DFT results

* SmCuSb2 (P4/nmm): r2SCAN meta-GGA N(E) within ~0.2 eV of EF 1.168 states/eV per atom, electron spin polarization in an energy window around EF 74.64 %, largest single-site spin moment (m_max) 5.302 Bohr magnetons
* NiRu2Hf3 (P4/mmm): optB86b-vdW N(E) within ~0.2 eV of EF 0.698 states/eV per atom
* Zr2TiZn3 (P4/mmm), (101) surface, 9.2 Å film: HISS N(E) within ~0.2 eV of EF 0.668 states/eV per atom
* CoIr2Mn (I-4m2): DFT-LDA N(E) within ~0.2 eV of EF 1.087 states/eV per atom, Fermi-surface average of vF 3.284 10⁵ m/s, electron spin polarization in an energy window around EF 21.88 %, largest single-site spin moment (m_max) 2.157 Bohr magnetons
* SnAu2In2 (P21/m), (010) surface, 7.1 Å film: HISS+SOC N(E) within ~0.2 eV of EF 0.464 states/eV per atom
* Co2Ni2Cu, (10-10) film, about 8 Å thick (on the ordered crystal's own axes), with Pt for the outermost Ni: HSE12s N(E) within ~0.2 eV of EF 0.229 states/eV per atom, electron spin polarization in an energy window around EF 5.71 %, largest single-site spin moment (m_max) 2.398 Bohr magnetons
* Ti3Au4Al (I4/mmm), (100) surface, 4.4 Å film: DFT (PBEsol) N(E) within ~0.2 eV of EF 0.918 states/eV per atom, electron spin polarization in an energy window around EF 22.19 %, largest single-site spin moment (m_max) 0.983 Bohr magnetons
* MgTi4N5 (Immm): EV93 N(E) within ~0.2 eV of EF 0.326 states/eV per atom